According to PBEsol, CsLiPtF6 in P312 (remark: without LO-TO splitting) has a highest Γ-point phonon frequency of 579 1/cm.

According to HSE06, TiSi4C5 in P3m1 has a theoretical bandgap energy of 1.84 eV.

According to r2SCAN, SrSi in R-3m has a ρλ along the c-axis of 127.4 10⁻¹⁶ Ω m².

At the DD-r²SCANH+SOC level, RbLiZrF6 in P312 (using the RbLiTiF6 cell parameters) shows a theoretical direct band gap of 13.49 eV.